Computed values

r²SCAN+rVV10 predicts that a free-standing (101) film of 8 cation layers cut from polar orthorhombic (Pca21) HfO2 (polar axis c, with 1 × (Cl⁻ added on the positive face and H⁺ added on the negative face) per 36 Å² cell) (remark: not checked against measurements; the bare film is only metastable) has an E(products) − E(reactants) per pair of charges put on the faces when the bare slab takes up HCl of -4.107 eV. r²SCAN molecular dynamics predicts that the recoil ejection of O from the surface of bare TiN(100) + 8.4 O/nm² (single recoil event of 11.04 eV, outermost O knocked outward at 0° to the surface normal, 2 O-Ti bonds to the substrate, 0.71 nm² supercell at 0 K) has a local moment μ_O (within atomic spheres, t = 51.16 fs) of 1.23 μB and a local moment μ_O (within atomic spheres, t = 62.3 fs) of 1.29 μB.